Simulation summary

Within r2SCAN, PaCeSr2O6 (P21/c) is found to have an effective mass of electrons of 29.00 m_0.